Computed values

r²SCAN run on C4CoLiO4 in P-43m finished: calculated band-gap energy = 4.39 eV
r²SCAN run on Mo5Ni in C2/m finished: cell volume per atom = 15.0 Å^3/atom
MS-PBEl run on Ni3Ti in Pmmn, at 5 GPa (remark: doubtful: the average over energy may be far from the value at the Fermi level itself, and can even change the other way) finished: mean density of states in a window of roughly ±0.2 eV centred on E_F = 0.463 states/eV per atom
AM05 run on BaCdPd2 in Pmmn finished: mean density of states in a window of roughly ±0.2 eV centred on E_F = 0.403 states/eV per atom